DFT results

[r²SCAN] N at the Σ11 (113)[1-10] symmetric tilt grain boundary in bcc Mo, one solute atom per 0.99 nm² (remark: this method missed its lab check): segregation energy from an interstitial site in bulk Mo (negative if bound) (most stable site) = -2.53 eV